Simulation summary

Ag6Al(0001) surface in R-3, 7.0 Å film | hybrid DFT (HSE06) (remark: doubtful) | density of states within about 0.2 eV of the Fermi level: 0.298 states/eV per atom
Rb2NaIrCl6(11-20) surface in P-3m1, 7.0 Å film | HSEsol | electron affinity: 2.60 eV
Ag3Te2(101) surface in P-42_1m, 8.3 Å film | PET-OMAD-S (machine-learned potential) (remark: doubtful) | surface energy: 0.25 J/m²
InAl4As3Sb2 in Cm, neutral In-on-As antisite defect (InAs) (site 2 of 3), 30-atom cell | sX-LDA (remark: doubtful) | calculated widest gap near the Fermi level: 0.389 eV | net spin moment of the cell: 2 μB
Rh5Ni, (110)-oriented film, about 8 Å thick ({100} on the underlying cubic axes), with Co for the outermost Ni | hybrid DFT (HSE06) | density of states within about 0.2 eV of the Fermi level: 0.650 states/eV per atom | spin polarisation near the Fermi level: -28.18 % | largest spin moment on one atom: 2.360 μB
Hf3NbAl2 in P-3m1 | DFT (r2SCAN) | volume: 19.1 Å³ per atom
Ca5Hg3 in Fmmm, Ga substituting for Hg (9-fold site), 1 in 12 | AM05 | density of states within about 0.4 eV of the Fermi level: 0.871 states/eV per atom
YScTe(100) surface in P4/nmm, 10.5 Å film | r2SCAN+SOC (remark: doubtful: it includes the strain energy of another functional's geometry) | surface energy: 0.90 J/m²
ZrMoS2Te2 in Cm, two-dimensional (2D) nanosheet, 1 layer | r2SCAN+D3(BJ) | density of states within about 0.2 eV of the Fermi level: 0.740 states/eV per atom
Hf2CSn in R-3m, neutral vacant Hf site (VHf), 28-atom cell | DFT-PBEsol | density of states within about 0.4 eV of the Fermi level: 0.336 states/eV per atom
In2Ga4Te3SSe2 in Cm | M06-SX | calculated band gap: 1.96 eV
Sr3Rh2Zn in R-3c | DFT (r2SCAN) | density of states within about 0.4 eV of the Fermi level: 0.430 states/eV per atom
Ba2SrS3 in P-3m1 | DFT-PBEsol | hole mass (harmonic mean over directions): 0.540 m_e | shear modulus (Hill average): 28.09 GPa | Young's modulus (Hill average): 70.61 GPa | elastic constant C11: 82.71 GPa | elastic constant C12: 26.56 GPa
Ti2Mo2CN(010) surface in Imm2, 8.4 Å film | DFT (r2SCAN) | density of states within about 0.2 eV of the Fermi level: 0.768 states/eV per atom
LaPt2Zn2(100) surface in I4/mmm, 4.0 Å film | DFT (r2SCAN) | work function: 3.72 eV
Cu8AgPd5In6Sn4 in Pm | DFT-PBEsol | calculated band gap: 0.00 eV
SrGaSb in Pnma | AM05 (remark: doubtful: it includes the strain energy of another functional's geometry) | energy of formation: -0.71 eV per atom
Mo6PtGa in Pm-3, neutral Mo-on-Ga antisite, 32-atom cell | r2SCAN-L | density of states within about 0.4 eV of the Fermi level: 0.733 states/eV per atom
Pt4NiAg(110) surface in P4/mmm, 3.9 Å film | DFT-PBEsol | work function: 5.56 eV
NbRhPtCu(100) surface in I-4m2, 3.9 Å film | DFT-PBEsol | surface energy: 2.65 J/m²
In6AsSb5 in P4mm, Pb dopant on an In site (PbIn) (next to 2 In and 8 Sb), 1 in 12 | DFT (r2SCAN) (remark: doubtful: the result may have an error that comes from the set-up or the analysis) | mean distance from the doped site to its 10 nearest neighbours: 3.506 Å
MgZr2Mo in P4/mmm | PBEsol+DMFT | calculated band gap: 0.00 eV
CaNiIn2(001) surface in Cmcm, 7.5 Å film | DFT (r2SCAN) (remark: doubtful) | density of states within about 0.2 eV of the Fermi level: 0.629 states/eV per atom
Au3Ag3In2 in P3m1 | DFT-PBEsol (remark: without LO-TO splitting) | top optical phonon: 168 cm⁻¹